Calculated properties

a shorted capacitor of wurtzite Al0.67Sc0.33N (0001) on Pt(111) and under Nb-ended NbN(111), 8 cation planes thick, ordered alloy with zigzag chains of the rarer cation, fcc Pt and rock-salt NbN strained to fit the film, abrupt single-domain model, polarized away from the top interface / r2SCAN+rVV10 (remark: the same calculation in HSE06 missed its lab check; the top electrode is strained by up to 5.0%) / electron barrier (interface that the polarization points away from): 1.23 eV / electron barrier (interface that the polarization points toward): 2.25 eV / hole barrier (interface that the polarization points away from): 2.14 eV / hole barrier (interface that the polarization points toward): 1.11 eV
wurtzite AlN in P63mc, Mo on Al's site, charge -1, 4 unpaired electrons, no free-carrier scattering, 1e20 defects/cm³ / PBEsol (partly with r2SCAN force constants) + T-matrix and Boltzmann transport (remark: the same calculation in r2SCAN missed its lab check on dopants that give free carriers; the defect's scattering is probably a little low; leaves out scattering by the defect's spin or reorientation; rough, as an atom is too loosely held to be harmonic; rough, as its distortion may be an artifact of one k-point) / mean phonon-defect scattering rate from the force-constant change alone (2 THz): 27 ns⁻¹ / mean phonon-defect scattering rate from the force-constant change alone (3 THz): 29 ns⁻¹ / mean phonon-defect scattering rate from the force-constant change alone (4 THz): 160 ns⁻¹ / mean phonon-defect scattering rate from the force-constant change alone (6 THz): 130 ns⁻¹ / mean phonon-defect scattering rate from the force-constant change alone (8 THz): 120 ns⁻¹ / mean phonon-defect scattering rate from the force-constant change alone (12 THz): 110 ns⁻¹
free-standing (001) slab of polar orthorhombic (Pca21) ZrO₂ with 2 cation layers, polar axis ∥ c, 1×2 cell (53 Å²), 1 O²⁻ per cell adsorbed on the (+) face and as many removed from the (−) face, signs from as-cut P / r2SCAN+rVV10 (remark: not checked against measurements; the film left that phase as it relaxed, and what it became depends on the search; rough, as the bare film leaves this phase) / energy change from the bare film (per pair of charges put on the faces, negative if favorable): -1.121 eV
P21/c Hf₀.₅Zr₀.₅O₂ with 3.12% of the cations replaced by Ba, charge-balanced by O vacancies at 1.56% site concentration, epitaxial constraint: polar phase (111), biaxial strain 0%, orientation of lowest energy for this phase, 1 SQS, Zr₁₆Hf₁₅BaO₆₃ / HSE06 on r2SCAN+rVV10 geometries (remark: not checked against measurements; the monoclinic phase is strongly distorted) / energy relative to the polar Pca21 film: 35.3 meV per formula unit
SiMe3Cl adsorbed on α-cristobalite SiO2(101) with 4.9 NH2 per nm², not dissociated, surface concentration 0.61E14 cm-2 / ωB97M-V//r2SCAN+rVV10 (remark: not checked against measurements; the surface is metastable, as it has a lower form) / adsorption energy (negative if bound): -0.52 eV
product complex of the gas-phase ligand exchange Ru(CH3)Cp(CO)2 + AlCl3 → RuCpCl(CO)2 + Al(CH3)Cl2, total electron spin 0 / ωB97X-D3(BJ) / entropy at 298 K and 1 bar relative to the separated reactants: -164.7 J/(mol K) / total Hirshfeld charge on the first reactant's atoms: 0.31 e
Mo₃Si (trimolybdenum silicide) in No. 223, W in an interstitial position / PBEsol on r2SCAN geometries (remark: not checked against measurements; it pushes an atom of Si off its site) / solution energy (against bulk W): 7.71 eV
aqueous oxidation of the Si-As bond of SiH2(OH)-AsH2 (a cluster model of arsenic-doped silicon) by H2SO5, stepwise oxidation by 1 molar preassociated etchant with 3 added explicit waters / PBE0-D3(BJ)/SMD//B3LYP-D4 (remark: this method missed its lab check; the change with temperature is unreliable; B3LYP-D4 and ωB97M-V disagree, so the saddle may be misplaced) / log10 of the Eyring rate per bond in s⁻¹ (80 °C, 1 mol/L of preassociated etchant): 2.1 / log10 of the Eyring rate per bond in s⁻¹ (130 °C, 1 mol/L of preassociated etchant): 2.3
ZnInGaO₄ (indium gallium zinc oxide) in No. 160, Ta dopant on a Zn site, modeled as ordered, q = +3 defects at 1E20/cm³, no phonon scattering by electrons or holes / PBEsol (partly with r2SCAN force constants) + T-matrix and Boltzmann transport (remark: the same calculation in r2SCAN missed its lab check on dopants that give free carriers; the defect's scattering is probably a little low; the real, disordered material conducts heat much less well) / mean phonon-defect scattering rate from the force-constant change alone (0.5 THz): 0.053 ns⁻¹ / mean phonon-defect scattering rate from the force-constant change alone (1 THz): 1.3 ns⁻¹
monoclinic hafnium oxide in No. 14, complex of a Ta dopant on a Hf site and a Mg dopant on a Hf site, charge -2, spin 1/2, about C1 symmetry, nucleus: O with 1 Ta at 2.02 Å and 2 Hf at 2.06 to 2.11 Å, 2.02 Å from the atom with the most spin / HSE06 / principal ¹⁷O hyperfine value (smallest in size): -3.01 MHz / principal ¹⁷O hyperfine value (middle in size): 5.81 MHz / principal ¹⁷O hyperfine value (largest in size): 7.70 MHz / core-polarization part of the isotropic ¹⁷O hyperfine coupling: 0.74 MHz
Σ41 (540)[001] symmetric tilt grain boundary in fcc Au / PBEsol + Landauer transport (remark: the same calculation in r2SCAN missed its lab check; may depend on the cell's size) / specific resistance: 0.104 fΩ m² / mean electron reflection probability: 8.52 % / Landauer conductance per area: 0.8214 ×10¹⁵ S/m²
BiSbTe3 in P2/m, Br on Te's site, an ordered alloy, on the 1e site with 2 Sb + 4 Bi neighbours at a mean 3.23 Å, with the pure elements as reservoirs / HSE06 (remark: an unsure finite-size correction; not checked against measurements) / formation energy with Fermi level in mid gap: -0.54 eV / most stable charge with Fermi level in mid gap: 1 e / formation energy with Fermi level at valence band top (charge +1): -0.86 eV